Calculated properties

We ran r2SCAN on orthorhombic Fe2PtB3 (No. 63) (remark: not the ground state) and found that its magnetic moment per atom is 0.50 μB/atom.
When orthorhombic Al4P3As (No. 38) is calculated with PET-OMat-S (machine-learned potential), the Hill shear modulus is 44.68 GPa, the Hill Young's modulus E_H is 112.8 GPa, the frequency of the highest optical mode at Γ in the computed cell is 417.9 cm⁻¹, the VRH Poisson's ratio is 0.262, the Vickers hardness (empirical model) is 6.746 GPa and the longitudinal acoustic velocity (polycrystalline average) is 7.214 km/s.
We ran PBE+D3(BJ) on a two-dimensional structure of cadmium iodide (bilayer, parallel stacking, I over Cd) and found that its binding energy per unit area between the two layers is 0.209 J m⁻².
We ran HSE06@PBE on aluminum nitride and found that its computed band gap is 5.36 eV. Experimentally, AlN (P63mc) has a band gap of 6.3 eV (wurtzite, 298 K).